First-principles data

r2SCAN gives HfNi4B (P6/mmm, no. 191) an enthalpy of formation of -0.4 eV atom⁻¹. r2SCAN+U gives Mn2CrO6 (P1, no. 1) a cell volume per atom of 10 A^3/atom. r2SCAN gives CsTlBaCl4 (I4/mmm, no. 139) a cell volume per atom of 32 A^3/atom. r2SCANh gives beta-Li2TiO3 (C2/c) a magnetic moment of 0.0 μB/atom.